compound & space group & case & theory & remark & overall reaction energy per atom removed [eV] \\
\hline
HfF$_4$ (bulk) & C2/c & etch reaction HfF4(s) + CO(g) → HfF4(CO)(g) & r²SCAN+rVV10 & - & 2.36 \\
ZrF$_4$ (bulk) & C2/c & etch reaction ZrF4(s) + NH3(g) → ZrF4(NH3)(g) & HSE06-D3(BJ)//r²SCAN+rVV10 & only r2SCAN+rVV10 has a lab check's verdict & 1.29 \\